Calculated properties

Within PBE, Mn3O7Zn [R-3] is found to have a calculated energy band gap of 1.26 eV.

Within PBE, C2TaZr [Pmm2] is found to have a DOS near E_F (about ±0.2 eV) of 0.669 states/eV per atom.

Within PBEsol, ordered CuCl0.25I0.75 [Cm] (pressurized to 1 GPa) is found to have a lattice constant a of 15.05 angstrom, a unit-cell parameter b of 4.084 angstrom, a c-axis length of 6.988 angstrom, a density of 5.835 g cm⁻³, a mean nearest-neighbour distance of 2.428 angstrom and a shortest Cl–neighbor distance in the first coordination shell of 2.311 angstrom.

zircon-type ScPO4 [I41/amd] (+2% biaxial strain in the (001) plane, other dimensions held) was studied in PBE, where its mean nearest-neighbour distance equals 1.673 angstrom, its shortest Sc–neighbor distance in the first coordination shell equals 2.250 angstrom and its longest Sc–neighbour distance in the first coordination sphere equals 2.265 angstrom.